Computed values

Cs2Rb3NaTa2O8 in R3 | PBE0 | formation energy from the elements: -2.24 eV per atom
(01$\bar{1}$5) rhombohedral W$_2$Si$_3$O$_{12}$ surface in R$\bar{3}$c, No. 167 | r2SCAN | E$_{surf}$: 1.07 J/m2
Cu2HgSiTe2Se2 in C2 | an independent-particle absorption spectrum (r²SCAN+rVV10, shifted to HSE06's gap) | theoretical absorption onset offset E$_{onset}$ − E$_g$: 0.08 eV | birefringence (λ = 589 nm): 0.128 | optical constant n at 589 nm: 3.68
cubic perovskite SrTaO3 in Pm-3m | r2SCAN | formation energy from the elements: -3.12 eV per atom